compound; system; functional; remark; energy of the reaction-path starting point relative to the neutral dangling bond and H2 at infinite separation [eV]; apparent activation energy relative to the separated neutral dangling bond and gas-phase H2 [eV]; reaction energy from isolated reactants to isolated products [eV]
dangling bond of O3≡Ge• type near the Ge(110)/GeO2 interface; 2.0 Å into the amorphous GeO2 from interface 2, total charge 0, reaction: Ge• + H2 → Ge-H + H; RPBE; "one path at one site in one model; an end point may not be fully relaxed; not checked against measurements"; 0.20; 1.72; 1.55